Computed values

When C15 HfV2 (Fd-3m, cubic) is calculated with r²SCAN, the density of states within about 0.4 eV of the Fermi level is 2.155 states/eV per atom.
When a B-for-Si substitution (site 4 of 4) in Sn9Si7 (Cmm2, orthorhombic) (7.14% B-doped) is calculated with r²SCAN, the density of states within about 0.4 eV of the Fermi level is 0.107 states/eV per atom.
When PdPtSTe (Pmm2, orthorhombic) is calculated with LDA (remark: doubtful), the density of states within about 0.4 eV of the Fermi level is 0.254 states/eV per atom.
When neutral Mo on the Se site (site 1 of 7) in Nb2Mo2SSe7 (P3m1, trigonal) (calculated in a cell of 36 atoms) is calculated with optB88-vdW, the density of states within about 0.4 eV of the Fermi level is 0.525 states/eV per atom.
We ran AM05 on a P-for-N substitution (next to 3 Hf and 3 Zr) in HfZr2CN2 (P3m1, trigonal) (1/8 substitution) and found that its density of states within about 0.4 eV of the Fermi level is 0.297 states/eV per atom.
We ran GGA-PBEsol on Sn8Ge4Pb3Si (P3m1, trigonal) and found that its density of states within about 0.4 eV of the Fermi level is 0.227 states/eV per atom and its energy of mixing from Sn2GeSi and Sn2GePb in the P3m1 structure is -4.833 meV/atom.
We ran GGA-PBEsol on K2Cu2Cl3Br3 (Cm) and found that its density of states within about 0.4 eV of the Fermi level is 0.575 states/eV per atom.
When HfTaSe2Te2 (Pm) is calculated with PBE+rVV10L, the density of states within about 0.4 eV of the Fermi level is 0.448 states/eV per atom.
We ran GGA-PBEsol on a neutral vacant Al site (next to 9 Al and 2 Ru) in RuCoAl12 (Amm2, orthorhombic) (calculated in a cell of 28 atoms) and found that its density of states within about 0.4 eV of the Fermi level is 0.320 states/eV per atom.
When a Co-for-Mn substitution in B2 PdMn (1/16 substitution) is calculated with GGA-PBE, the density of states within about 0.4 eV of the Fermi level is 0.691 states/eV per atom, the spin polarisation near the Fermi level is 16.81 %, the net spin moment of the cell is 2.987 μB and the largest spin moment on one atom is 3.906 μB.
We ran optB86b-vdW on a N-for-O substitution (site 1 of 6) in NbV3O8 (Pmm2, orthorhombic) (12.5% N-doped) and found that its density of states within about 0.4 eV of the Fermi level is 0.354 states/eV per atom, its spin polarisation near the Fermi level is 18.68 %, its net spin moment of the cell is 0.766 μB and its largest spin moment on one atom is 0.623 μB.
When an Ag-for-Cu substitution (site 3 of 3) in η2-AlCu (1/15 substitution) is calculated with GGA-PBE, the density of states within about 0.4 eV of the Fermi level is 0.181 states/eV per atom.